First-principles data

According to r²SCAN, CdGeAsP (I2$_{1}$2$_{1}$2$_{1}$, orthorhombic) has a centre of the most intense infrared absorption band of 334 cm⁻¹, an absolute infrared intensity of the most intense band of 223 km/mol, a total IR intensity of 963 km/mol and a wavenumber of the highest-lying longitudinal polar phonon of 367 cm⁻¹.

At the r²SCAN level, calcium pyroniobate (Ca$_{2}$Nb$_{2}$O$_{7}$) (Cmc2$_{1}$, orthorhombic) shows a centre of the most intense infrared absorption band of 224 cm⁻¹, an absolute infrared intensity of the most intense band of 2163 km/mol, a total IR intensity of 15372 km/mol and a wavenumber of the highest-lying longitudinal polar phonon of 900 cm⁻¹.

At the r2SCAN+U and HSE06 level, CaCrSi4O10 (P4/ncc) shows a centre of the most intense infrared absorption band of 1059 cm⁻¹, an absolute infrared intensity of the most intense band of 2587 km/mol, a total IR intensity of 12409 km/mol and a wavenumber of the highest-lying longitudinal polar phonon of 1288 cm⁻¹.

At the r²SCAN level, AgAlSeS (I2$_{1}$2$_{1}$2$_{1}$, orthorhombic) shows a centre of the most intense infrared absorption band of 410 cm⁻¹, an absolute infrared intensity of the most intense band of 316 km/mol, a total IR intensity of 1287 km/mol and a wavenumber of the highest-lying longitudinal polar phonon of 468 cm⁻¹.

According to r2SCAN+U and HSE06, K4Fe2O5 (P21/c) has a centre of the most intense infrared absorption band of 568 cm⁻¹, an absolute infrared intensity of the most intense band of 1113 km/mol, a total IR intensity of 5477 km/mol and a wavenumber of the highest-lying longitudinal polar phonon of 715 cm⁻¹.

At the r²SCAN level, CaIn$_{2}$F$_{8}$ (C2/m, monoclinic) shows a centre of the most intense infrared absorption band of 361 cm⁻¹, an absolute infrared intensity of the most intense band of 493 km/mol, a total IR intensity of 2643 km/mol and a wavenumber of the highest-lying longitudinal polar phonon of 628 cm⁻¹.

According to r²SCAN, CsIOF$_{4}$ (Pnma, orthorhombic) has a centre of the most intense infrared absorption band of 468 cm⁻¹, an absolute infrared intensity of the most intense band of 462 km/mol, a total IR intensity of 1564 km/mol and a wavenumber of the highest-lying longitudinal polar phonon of 900 cm⁻¹.

According to r2SCAN+rVV10 and r2SCAN, potassium pentasulfide (K$_{2}$S$_{5}$) (P2$_{1}$2$_{1}$2$_{1}$, orthorhombic) has a centre of the most intense infrared absorption band of 480 cm⁻¹, an absolute infrared intensity of the most intense band of 73.3 km/mol, a total IR intensity of 593 km/mol and a wavenumber of the highest-lying longitudinal polar phonon of 502 cm⁻¹.

According to r²SCAN, BaAlSi$_{5}$O$_{2}$N$_{7}$ (P1, triclinic) has a centre of the most intense infrared absorption band of 876 cm⁻¹, an absolute infrared intensity of the most intense band of 1985 km/mol, a total IR intensity of 17828 km/mol and a wavenumber of the highest-lying longitudinal polar phonon of 1186 cm⁻¹.

According to r²SCAN, RbNa3Li12Si4O16 (I4/m) has a centre of the most intense infrared absorption band of 960 cm⁻¹, an absolute infrared intensity of the most intense band of 2487 km/mol, a total IR intensity of 17351 km/mol and a wavenumber of the highest-lying longitudinal polar phonon of 1022 cm⁻¹.

According to r²SCAN, CaH2P2O7 (C2/c) has a centre of the most intense infrared absorption band of 2771 cm⁻¹, an absolute infrared intensity of the most intense band of 5919 km/mol, a total IR intensity of 13173 km/mol and a wavenumber of the highest-lying longitudinal polar phonon of 2923 cm⁻¹.

At the r²SCAN level, AgInSnS$_{4}$ (Imma, orthorhombic) shows a centre of the most intense infrared absorption band of 214 cm⁻¹, an absolute infrared intensity of the most intense band of 732 km/mol, a total IR intensity of 2335 km/mol and a wavenumber of the highest-lying longitudinal polar phonon of 351 cm⁻¹.

According to r2SCAN+U and HSE06, LuMn$_{2}$O$_{5}$ (Pbam, orthorhombic) has a centre of the most intense infrared absorption band of 463 cm⁻¹, an absolute infrared intensity of the most intense band of 1953 km/mol, a total IR intensity of 6773 km/mol and a wavenumber of the highest-lying longitudinal polar phonon of 741 cm⁻¹.

At the PBEsol+U level, 2H-barium cobaltite (P6$_{3}$/mmc, hexagonal) shows a centre of the most intense infrared absorption band of 466 cm⁻¹, an absolute infrared intensity of the most intense band of 1075 km/mol, a total IR intensity of 3031 km/mol and a wavenumber of the highest-lying longitudinal polar phonon of 670 cm⁻¹.

At the r²SCAN level, calcium hexafluorotitanate (CaTiF$_{6}$) (Fm-3m, cubic) shows a centre of the most intense infrared absorption band of 552 cm⁻¹, an absolute infrared intensity of the most intense band of 2832 km/mol, a total IR intensity of 3782 km/mol and a wavenumber of the highest-lying longitudinal polar phonon of 703 cm⁻¹.

At the r²SCAN level, BiZrO$_{4}$ (P-1, triclinic) shows a centre of the most intense infrared absorption band of 290 cm⁻¹, an absolute infrared intensity of the most intense band of 1171 km/mol, a total IR intensity of 7382 km/mol and a wavenumber of the highest-lying longitudinal polar phonon of 734 cm⁻¹.

According to r2SCAN+U and HSE06, MgCrO$_{3}$ (P-1, triclinic) has a centre of the most intense infrared absorption band of 530 cm⁻¹, an absolute infrared intensity of the most intense band of 888 km/mol, a total IR intensity of 5067 km/mol and a wavenumber of the highest-lying longitudinal polar phonon of 805 cm⁻¹.

According to r²SCAN, tribarium tungstate (Ba$_{3}$WO$_{6}$) (P-1, triclinic) has a centre of the most intense infrared absorption band of 295 cm⁻¹, an absolute infrared intensity of the most intense band of 1499 km/mol, a total IR intensity of 10718 km/mol and a wavenumber of the highest-lying longitudinal polar phonon of 797 cm⁻¹.

At the r²SCAN level, CaSnF$_{6}$ (R-3, rhombohedral) shows a centre of the most intense infrared absorption band of 559 cm⁻¹, an absolute infrared intensity of the most intense band of 767 km/mol, a total IR intensity of 1951 km/mol and a wavenumber of the highest-lying longitudinal polar phonon of 637 cm⁻¹.

According to r2SCAN+rVV10 and r2SCAN, SiSb (C2/m, monoclinic) has a centre of the most intense infrared absorption band of 230 cm⁻¹, an absolute infrared intensity of the most intense band of 14.6 km/mol, a total IR intensity of 49.1 km/mol and a wavenumber of the highest-lying longitudinal polar phonon of 476 cm⁻¹.

At the r2SCAN and PBEsol+U level, Mn$_{2}$GeSe$_{4}$ (Pnma, orthorhombic) shows a centre of the most intense infrared absorption band of 291 cm⁻¹, an absolute infrared intensity of the most intense band of 175 km/mol, a total IR intensity of 1689 km/mol and a wavenumber of the highest-lying longitudinal polar phonon of 304 cm⁻¹.

At the r²SCAN level, potassium triniobate (KNb$_{3}$O$_{8}$) (Cmcm, orthorhombic) shows a centre of the most intense infrared absorption band of 507 cm⁻¹, an absolute infrared intensity of the most intense band of 4645 km/mol, a total IR intensity of 15788 km/mol and a wavenumber of the highest-lying longitudinal polar phonon of 1000 cm⁻¹.

At the r²SCAN level, barium tetraphosphate (Ba$_{3}$P$_{4}$O$_{13}$) (P-1, triclinic) shows a centre of the most intense infrared absorption band of 1077 cm⁻¹, an absolute infrared intensity of the most intense band of 1966 km/mol, a total IR intensity of 13081 km/mol and a wavenumber of the highest-lying longitudinal polar phonon of 1265 cm⁻¹.

At the r²SCAN level, PtF4 (Fdd2) shows a centre of the most intense infrared absorption band of 547 cm⁻¹, an absolute infrared intensity of the most intense band of 277 km/mol, a total IR intensity of 814 km/mol and a wavenumber of the highest-lying longitudinal polar phonon of 688 cm⁻¹.

According to r2SCAN and HSE06, Ag$_{2}$P$_{2}$O$_{7}$ (C2/c, monoclinic) has a centre of the most intense infrared absorption band of 1023 cm⁻¹, an absolute infrared intensity of the most intense band of 1991 km/mol, a total IR intensity of 9883 km/mol and a wavenumber of the highest-lying longitudinal polar phonon of 1208 cm⁻¹.

According to r2SCAN+U and HSE06, Ba$_{6}$Mn$_{5}$O$_{15}$ (R32, rhombohedral) has a centre of the most intense infrared absorption band of 579 cm⁻¹, an absolute infrared intensity of the most intense band of 5616 km/mol, a total IR intensity of 20117 km/mol and a wavenumber of the highest-lying longitudinal polar phonon of 692 cm⁻¹.

According to r2SCAN+rVV10 and r2SCAN, Sr$_{6}$Te$_{3}$Se$_{2}$S (C2/m, monoclinic) has a centre of the most intense infrared absorption band of 137 cm⁻¹, an absolute infrared intensity of the most intense band of 431 km/mol, a total IR intensity of 2498 km/mol and a wavenumber of the highest-lying longitudinal polar phonon of 218 cm⁻¹.

At the r2SCAN+rVV10 and r2SCAN level, Zn$_{3}$TeSe$_{2}$ (Cc, monoclinic) shows a centre of the most intense infrared absorption band of 207 cm⁻¹, an absolute infrared intensity of the most intense band of 187 km/mol, a total IR intensity of 984 km/mol and a wavenumber of the highest-lying longitudinal polar phonon of 242 cm⁻¹.

According to r2SCAN and HSE06, GdBiO$_{3}$ (R-3, rhombohedral) has a centre of the most intense infrared absorption band of 223 cm⁻¹, an absolute infrared intensity of the most intense band of 2255 km/mol, a total IR intensity of 5103 km/mol and a wavenumber of the highest-lying longitudinal polar phonon of 611 cm⁻¹.

At the r2SCAN+rVV10 and r2SCAN level, K$_{2}$GeSe$_{3}$ (P-1, triclinic) shows a centre of the most intense infrared absorption band of 316 cm⁻¹, an absolute infrared intensity of the most intense band of 171 km/mol, a total IR intensity of 803 km/mol and a wavenumber of the highest-lying longitudinal polar phonon of 334 cm⁻¹.

At the r²SCAN level, Ba$_{9}$Ge$_{4}$O (I4/m, tetragonal) shows a centre of the most intense infrared absorption band of 224 cm⁻¹, an absolute infrared intensity of the most intense band of 1838 km/mol, a total IR intensity of 6781 km/mol and a wavenumber of the highest-lying longitudinal polar phonon of 238 cm⁻¹.

At the r2SCAN+U and HSE06 level, GaTiF$_{6}$ (P-1, triclinic) shows a centre of the most intense infrared absorption band of 530 cm⁻¹, an absolute infrared intensity of the most intense band of 700 km/mol, a total IR intensity of 2918 km/mol and a wavenumber of the highest-lying longitudinal polar phonon of 691 cm⁻¹.